hexagonal WMo2N3 in P6_3/mmc by PW91 (remark: doubtful: it includes the strain energy of another functional's geometry) => E_f -0.37 eV per atom
TiMo3S6Se2, 2D form, under an in-plane biaxial strain of +3% by MS2 (remark: doubtful) => IP 6.05 eV
monoclinic ordered PbS0.25Se0.5Te0.25 in Pm by rev-vdW-DF2 => mean distance between the Pb site and its first-shell neighbors 3.012 Å
monoclinic ordered NbAs0.25P0.75 in C2, under biaxial strain of -3% in the (001) plane by LDA => cell length a 4.576 Å, unit-cell edge length b 10.97 Å, unit cell dimension c 4.779 Å, ρ 7.466 g/cm^3, nearest-neighbor distance averaged over all atoms 2.447 Å, shortest Nb–neighbor distance in the first coordination shell 2.435 Å
rhombohedral CuBiSe2 in R-3m by r²SCAN (remark: doubtful: the gap is so narrow that the bands may be crossed or inverted) => calculated Eg 0.11 eV
Al2AsSb in R3m by LDA => me* 0.11 m_0
cubic CaTiO3 in Pm-3m, at 1.5 GPa by RPBE => me* 0.56 m_0
trigonal MgZn5O6 in P3m1, +3% axial strain in the [1-100] direction by rigid-ion Morse (force field) => strain energy per atom 3.267 meV atom⁻¹, stress along the uniaxial loading direction (positive for tension) 3.039 GPa